Computed values

Crystal	Space group	Case	Functional	Remark	ω<sub>max</sub>(Γ) [cm-1]
BiISr<sub>2</sub>	R-3m	-	PBEsol	without LO-TO splitting	131
CaO<sub>6</sub>SnY<sub>2</sub>	R3	+4.5% biaxial strain in the (10-10) plane, other dimensions held	HSE06	without LO-TO splitting	551
BIn<sub>2</sub>NP<sub>2</sub>	Cm	-	MACE-MPA-0 (machine-learned potential)	without LO-TO splitting	653
CdHg2ZnS4	I-42m	-	PBEsol0+SOC	without LO-TO splitting	310
Mg2Cu3S4Te	R3m	-	MACE-MPA-0 (machine-learned potential)	without LO-TO splitting	383
Co<sub>2</sub>HfSi<sub>2</sub>	I4/mmm	-0.75% biaxial strain in the (100) plane	PBEsol	without LO-TO splitting	543
HfRh<sub>3</sub>Ti<sub>2</sub>	P4/mmm	-	HSE06	without LO-TO splitting	276
AlMn<sub>3</sub>	Fm-3m	-	r2SCAN	not the ground state; doubtful; without LO-TO splitting	349
CrTa<sub>10</sub>V	C2/m	-	PBEsol	without LO-TO splitting	220
CuLi<sub>2</sub>RbS<sub>2</sub>	I4/mmm	-	HSE06	without LO-TO splitting	426
Ca2CdZn2Te5	I-4m2	-	r2SCAN+D4	without LO-TO splitting	248
As<sub>2</sub>BaPt	Cmcm	-	SevenNet-l3i5 (machine-learned potential)	without LO-TO splitting	167